Y2Zn2Se (R-3m) | r²SCAN | ρλ product along the least favorable axis 17.3 ×10⁻¹⁶ Ω m²
AgSn2Se3 (Immm, no. 71) | r²SCAN | K_0 61 GPa
CsCuRuF6 (C2/c, no. 15) | r²SCAN | Cu–F nearest-neighbor distance 1.90 Å | Ru–F nearest-neighbor distance 1.96 Å | Cs–F nearest-neighbor distance 3.01 Å
Cr2Ni3B6 (Amm2, no. 38) | r²SCAN | volume 8 Å³ per atom
Sc3Mg2Cu (P4/mmm, no. 123) | r²SCAN | hyperbolic bandwidth 0.00 eV | interband ε_2 averaged over 800–2500 nm 34
Au3Ge2Bi2 (C2/m, no. 12) | r2SCAN+rVV10 | ρλ product along the least favorable axis 21.0 ×10⁻¹⁶ Ω m²
VCoIrAl (F-43m) | r²SCAN | magnetization 0.45 T | DOS spin polarization at E_F 100 %
Sc8IrPd2 (C2/m, no. 12) | r²SCAN | Fermi-level DOS projected onto Sc 3d orbitals (per eV per Sc atom) 0.79 | Fermi-level DOS projected onto Ir 5d orbitals (per eV per Ir atom) 0.093 | Fermi-level DOS projected onto Pd 4d orbitals (per eV per Pd atom) 0.12
Li2AgBiCl6 (R3, no. 146) | r²SCAN | ΔE(VB1–VB2) 0.12 eV
La4IrPdTe2 (P2/m) | r2SCAN+rVV10 | Pd-site V_zz -1.82 ×10²¹ V/m² | EFG asymmetry parameter η at the Pd site 0.45 | absolute value of eQV_zz/h at the palladium nucleus 29.0 MHz | highest nuclear quadrupole resonance frequency of palladium 8.38 MHz
Li2AgAsO4 (I-42m, no. 121) | HSE | calculated minimum direct band gap 4.10 eV | calculated E_gap with SO coupling 3.10 eV
TeSeF (P-1, no. 2) | HSE | calculated bandgap 0.0 eV
La8Bi5Te (I-4, no. 82) | r2SCAN+rVV10 | La–Te nearest-neighbor distance 3.23 Å | La–Bi nearest-neighbor distance 3.26 Å
Ca3RuGa3Ge2 (P-62m, no. 189) | r²SCAN | unscreened free-electron (Drude) plasma energy 3.44 eV | lowest bare plasma energy over all polarisations 2.68 eV | lowest bulk plasmon energy 14.06 eV | solar-weighted absorptance of an optically thick sample 48 % | VLT (10 nm film) 23 % | hyperbolic bandwidth 0.00 eV
BaAgP (P213, no. 198) | r2SCAN+rVV10 | Ag–P nearest-neighbor distance 2.51 Å | Ba–P nearest-neighbor distance 3.20 Å
BiSnSbO6 (P-31c, no. 163) | r2SCAN shifted to the HSE06 gap with spin–orbit coupling | photon energy at which the direct absorption coefficient reaches 1 μm⁻¹ 3.48 eV | calculated energy difference ΔE (absorption onset minus band gap) 0.41 eV | photon energy at which the direct absorption coefficient reaches 10 μm⁻¹ 3.84 eV | coefficient of direct absorption for 589 nm light 0.00 per μm | theoretical maximum power conversion efficiency of a 0.5 μm thick solar cell from direct absorption 1.2 %
CsAuSe2S (C2/c) | r2SCAN+rVV10 | DOS effective mass m_d* of the conduction band 0.50 m_0 | conduction-band effective DOS at room temperature 8.9e+18 per cm³ | energy separation to the next conduction band 0.41 eV | m_h* 0.93 m_0 | hole DOS effective mass 1.4 m_0 | valence band effective density of states N_v at room temperature 4.1e+19 per cm³
BaCaAgBi (F-43m) | HSE | calculated minimum direct band gap 0.61 eV | calculated E_gap with SO coupling 0.11 eV | calculated smallest same-k valence-to-conduction gap with SOC 0.48 eV
LaMg5 (P6/mmm) | r²SCAN | interband contribution to ε_2 at 0.5 eV 76 | interband contribution to ε_2 at 0.75 eV 54 | interband contribution to ε_2 at 1 eV 39 | interband contribution to ε_2 at 1.25 eV 37 | interband contribution to ε_2 at 1.5 eV 34 | interband contribution to ε_2 at 2 eV 17
MgCrF5 (C2/c, no. 15) | r2SCAN+U (remark: elastically unstable) | elastic constant C11 212 GPa | elastic constant C12 20.7 GPa | elastic constant C13 68.3 GPa | elastic constant C22 177 GPa | elastic constant C23 46.6 GPa | elastic constant C33 156 GPa
KRhHF6 (P1, no. 1) | r²SCAN | Bader volume averaged over K sites 19.2 Å³ | Bader volume averaged over Rh sites 10.7 Å³ | Bader volume averaged over H sites 0.8 Å³ | Bader volume averaged over F sites 15.2 Å³
V2SiO7 (Pa-3, no. 205) | r²SCAN | Bader volume averaged over V sites 7.7 Å³ | Bader volume averaged over Si sites 2.5 Å³ | Bader volume averaged over O sites 16.6 Å³
C7H9N3O2 (P-1, no. 2) | r2SCAN+rVV10 | H–O nearest-neighbor distance 0.98 Å | H–N nearest-neighbor distance 1.04 Å | C–H nearest-neighbor distance 1.08 Å | C–O nearest-neighbor distance 1.23 Å | C–N nearest-neighbor distance 1.28 Å
CaSbO3 (R3) | HSE | calculated minimum direct band gap 3.55 eV | calculated E_gap with SO coupling 3.42 eV | calculated smallest same-k valence-to-conduction gap with SOC 3.51 eV